First-principles data

compound & case & method & remark & result \\
\hline
loss of one H atom from adsorbed CH₃CH₂OH to the Rh(111) surface, leaving CH₃CH₂O* and H*, at a CO precoverage of 9.9 per nm² & 1.01 nm² cell & rev-vdW-DF2 & this method missed its lab check on clean surfaces' barriers & activation barrier relative to the adsorbed reactant 1.32 eV; activation barrier for the back reaction starting from separately adsorbed products 0.80 eV; Ea,app (from the gas-phase reactant) 0.56 eV; ΔETS relative to the clean surface (gas-phase reference for both) 0.51 eV \\
the reaction CH2C(CH2)N* → CH2CN* + CH2* on Ni-terminated δ-Ni2Si(100) (axes b < a < c) & - & RPBE//rev-vdW-DF2 & - & activation barrier relative to the adsorbed reactant 1.39 eV \\
Al(CH₃)₂Cl* dissociation to Al(CH₃)₂* + Cl* at the (111) surface of nickel & - & RPBE//rev-vdW-DF2 & a bond is so stretched that an adsorbate may be little more than its pieces; a pose with a barely broken bond is lower; the path may not begin at the reactant's pose; it probably has a faster way to split; the top lies below the separated reactants or products & activation barrier relative to the adsorbed reactant -0.02 eV \\
AlI* + * → Al* + I* on Mo(111), with * a surface site & - & rev-vdW-DF2 & this method missed its lab check; the saddle is mainly another motion than the bond's breaking & activation barrier relative to the adsorbed reactant 0.05 eV; Ea,app (from the gas-phase reactant) -3.79 eV \\
dissociation of TaI₂* into TaI* and I* on N-terminated ε-TaN(10-11) & - & optB88-vdW//rev-vdW-DF2 & the same calculation in rev-vdW-DF2 missed its lab check & activation barrier relative to the adsorbed reactant 0.05 eV \\
the reaction Hdmpd* → dmpd* + H* on Ru(10-11) & Hdmpd: 2,4-dimethyl-1,3-pentadiene, dmpd: 2,4-dimethylpentadienyl & RPBE//rev-vdW-DF2 & - & activation barrier relative to the adsorbed reactant 0.47 eV; Ea,app (from the gas-phase reactant) -0.32 eV \\
loss of one Br atom from adsorbed AlHBr to the surface, forming AlH* and Br*, on Al-terminated Al₃Ta(110) & - & r2SCAN+rVV10//rev-vdW-DF2 & the same calculation in rev-vdW-DF2 missed its lab check & activation barrier relative to the adsorbed reactant 0.60 eV \\
decomposition of adsorbed cyclic CH(SiH₃)CHCHCHCH to adsorbed cyclopentadienyl and adsorbed SiH₃ on the silicon-terminated (011) surface of RhSi in the MnP structure (axes ordered b < a < c) & - & optB88-vdW//rev-vdW-DF2 & the same calculation in rev-vdW-DF2 missed its lab check; a pose with a barely broken bond is lower; it probably has a faster way to split; only an estimate, as no saddle converged & activation barrier relative to the adsorbed reactant 0.38 eV \\
SiF₂* dissociation to SiF* + F* at the (211) surface of iridium & - & r2SCAN+rVV10//rev-vdW-DF2 & the same calculation in rev-vdW-DF2 missed its lab check & activation barrier relative to the adsorbed reactant 0.71 eV; Ea,app (from the gas-phase reactant) -3.28 eV \\
Co(PF₃)₂(ads) → Co(PF₃)(ads) + PF₃(ads) on Co(0001) & - & RPBE//rev-vdW-DF2 & a bond is so stretched that an adsorbate may be little more than its pieces; a ligand is bound by another atom than usual; the saddle is mainly another motion than the bond's breaking; further bonds break past the saddle & activation barrier relative to the adsorbed reactant 0.16 eV \\
W(C₂H₅)F* dissociation to W(C₂H₅)* + F* at the (110) surface of tungsten & - & RPBE//rev-vdW-DF2 & - & activation barrier relative to the adsorbed reactant 1.24 eV \\
the reaction Co(EtCp)2* → Co(EtCp)* + (EtCp)* on Si-terminated CoSi2(111) & - & rev-vdW-DF2 & this method missed its lab check; the saddle is mainly another motion than the bond's breaking & activation barrier relative to the adsorbed reactant 2.12 eV; Ea,app (from the gas-phase reactant) 0.28 eV \\